Simulation summary

## a rearranged form of bare β-Ga2O3(010), after adsorbing 15.3 HF per nm², 1.37 nm² cell
RPBE//r2SCAN+rVV10 results
remark: a rebuilt layer, which a real surface needn't reach
shift of the vacuum level from the unmodified surface (against the potential deep in the slab): -0.39 eV

## alpha-Al2O3 (R-3c), H on O's site, charge +1, no free-carrier scattering, 1e20 defects/cm³
PBEsol (partly with r2SCAN force constants) + T-matrix and Boltzmann transport results
remark: the same calculation in r2SCAN missed its lab check on dopants that give free carriers; the defect's scattering is probably a little low
mean phonon-defect scattering rate (2 THz): 0.32 ns⁻¹
mean phonon-defect scattering rate (3 THz): 1.7 ns⁻¹
mean phonon-defect scattering rate (4 THz): 5.7 ns⁻¹
mean phonon-defect scattering rate (6 THz): 34 ns⁻¹
mean phonon-defect scattering rate (8 THz): 62 ns⁻¹
mean phonon-defect scattering rate (12 THz): 89 ns⁻¹

## zincite (ZnO), pair made of a Sn-on-Zn substitution and a missing Zn atom, charge +1, spin 1/2, about C1 symmetry, nucleus: O with 4 Zn at 1.95 to 1.99 Å, 3.02 Å from the atom with the most spin
PBEsol on HSE06 geometries results
isotropic ¹⁷O hyperfine coupling a: -1.42 MHz
axial ¹⁷O hyperfine coupling b (A∥ = a + 2b): -7.16 MHz
quadrupole coupling eQVzz/h of ¹⁷O: -0.57 MHz
net spin on the atom (in its Voronoi cell): 0.042 electrons

## wurtzite AlN with Y on 8.33% of the cation sites, (0001) film at +2% biaxial strain, one quasi-random Al44Y4N48 cell, single domain
r2SCAN+rVV10 results
remark: this method missed its lab check
piezoelectric constant d33,f of a clamped film (along its normal): 7.42 pm/V

## a-InGaZnO₄ (low density, 5.24 g/cc), Ga atom (bonded to 4 O; 2.24 Å from the defect) at an O vacancy (charge +2; the missing O was bonded to 1 In and 2 Ga; nearest metals Ga at 1.9 Å, Ga at 2.2 Å, In at 2.7 Å, Ga at 3.2 Å and Zn at 3.5 Å)
r2SCAN results
remark: such values missed their lab check; a learned potential made the glass
quadrupole coupling C_Q of ⁷¹Ga: 16.9 MHz
field-gradient asymmetry η: 0.58

## slab model of the monoclinic ZrO₂ (1̄01) surface (P21/c, free-standing, 8 cation layers), 1 substitutional (NH)_O per 35 Å² of each surface
r2SCAN+rVV10 results
remark: not checked against measurements
mean bond length of NH bound to 2 cations (at the surface): 2.12 Å
mean Bader charge of NH bound to 2 cations (at the surface): -1.19 e
mean bond length of O bound to 3 cations (at the surface): 2.12 Å
mean Bader charge of O bound to 3 cations (at the surface): -1.31 e

## Pca2_1 HfO₂:(La,Sc) with 3.12% La and 3.12% Sc on the cation sublattice and 1.56% charge-compensating V_O on the O sublattice, cell relaxed to zero stress, single Hf₃₀LaScO₆₃ SQS, all units switched together via the tetragonal structure
PBEsol results
remark: the same calculation in r2SCAN+rVV10 missed its lab check; the tetragonal structure is distorted; real films switch at far lower fields
intrinsic coercive field from the path's steepest slope (forward): 17.6 MV/cm
intrinsic coercive field from the path's steepest slope (backward): 13.6 MV/cm

## reaction Ru(dmbd)(CO)3* → Ru(CH3C(CH)C(CH2)CH3)(CO)3* + H* on Ru(10-11), dmbd: 2,3-dimethylbutadiene
harmonic transition-state theory on RPBE//rev-vdW-DF2 results
remark: it probably has a faster way to split
log10 of the forward rate constant in s⁻¹ (200 °C): 11.2
log10 of the forward rate constant in s⁻¹ (300 °C): 11.6
log10 of the forward rate constant in s⁻¹ (400 °C): 11.9
log10 of the backward rate constant in s⁻¹ (300 °C, per site at unit coverages): 4.3
log10 of the reaction probability per collision from the gas (300 °C): 0.0

## diamond-cubic Ge (Fd3̄m, cubic), substitutional Sn impurity, neutral charge state
PBEsol (partly with r2SCAN force constants) + T-matrix and Boltzmann transport results
remark: the same calculation in r2SCAN missed its lab check; the host's gap nearly or wholly closes in this functional
lattice thermal conductivity at 300 K (1e17 defects/cm³): 49.9 W/(m K)
lattice thermal conductivity at 300 K (1e18 defects/cm³): 49.7 W/(m K)
lattice thermal conductivity at 300 K (1e19 defects/cm³): 48.3 W/(m K)
lattice thermal conductivity at 300 K (1e20 defects/cm³): 40.8 W/(m K)
lattice thermal conductivity at 300 K (1e21 defects/cm³): 25.7 W/(m K)

## β-Si3N4(0001) with 6.0 OH and 6.0 NH per nm², carrying the product of O-H* + Ru(EtCp)2 → O-Ru(EtCp)* + EtCpH, reaction Ru(EtCp)* + H2 → RuH* + EtCpH, 1.50 nm² cell
HSE06-D3(BJ)//r2SCAN+rVV10 results
remark: not checked against measurements; the slab has a lower form
reaction energy (from the separated reactants to the adsorbed products): 0.16 eV
reaction energy (from the separated reactants to the separated products, with the surface annealed): 3.00 eV

## monoclinic HfO₂ (P2₁/c, monoclinic), interstitial B atom, charge 0, spin 1/2, about C1 symmetry, nucleus: O with 1 B at 1.50 Å and 3 Hf at 2.11 to 2.35 Å, 1.5 Å from the atom with the most spin
r2SCAN on HSE06 geometries results
remark: this charge is never the stable one; the sign means little, as η is near 1
quadrupole coupling eQVzz/h of ¹⁷O: -3.55 MHz

## gas-phase dissociation AlMe2(NMe2)⁺ → AlMe2⁺ + NMe2
ωB97M-V//ωB97X-D3(BJ) results
remark: not checked against measurements
dissociation energy at 0 K: 2.44 eV

## rutile GeO2 (P42/mnm), interstitial Cr
r2SCAN with HSE06 band edges results
remark: a lower state may be missing; a further charge may be stable
highest stable charge: 3 e
lowest stable charge: 1 e

## isolated Sn adatom on Mo(110)
r2SCAN+rVV10 results
remark: this method missed its lab check on metal adatoms
adsorption energy from the free atom (negative if bound): -4.646 eV

## the aqueous cleavage of the Si-Ge bond of Si(GeH3)3-GeH3 (a cluster model of SiGe) by HF2⁻, 3 further explicit waters, etchant at 1 mol/L, associative path
PBE0-D3(BJ)/SMD//B3LYP-D4 results
remark: this method missed its lab check
Gibbs energy of the reactant complex relative to the separated reactants (25 °C): 29.6 kJ/mol
Gibbs energy of the first transition state relative to the separated reactants (Si-F forms and 2 H transfers, 25 °C): 78.7 kJ/mol
Gibbs energy of the first intermediate relative to the separated reactants (adduct, 25 °C): 74.3 kJ/mol
Gibbs energy of the second transition state relative to the separated reactants (Si-Ge breaks, 25 °C): 112.9 kJ/mol
Gibbs energy of the second intermediate relative to the separated reactants (with the bond broken and a new group on the center, 25 °C): 101.5 kJ/mol
Gibbs energy of the product complex relative to the separated reactants (25 °C): 8.2 kJ/mol

## otherwise hydrogen-terminated 4H-SiC(0001̄) surface with steps one bilayer high, reaction SiH2(g) + CH3* → CH2(SiH3)* (insertion in a surface bond) at a surface Si atom at a step's edge, H on an adjacent Si, 2.62 nm² surface cell
transition-state theory on ωB97M-V//r2SCAN+rVV10 with a CCSD(T) cluster correction results
remark: not checked against measurements; a structure isn't fully relaxed
log10 of the rate of crossing the barrier in s⁻¹ (from the gas at 1 Torr, per free site, 1100 °C): -0.2
log10 of the rate of crossing the barrier in s⁻¹ (from the gas at 1 Torr, per free site, 1350 °C): 0.3
log10 of the rate of crossing the barrier in s⁻¹ (from the gas at 1 Torr, per free site, 1600 °C): 0.7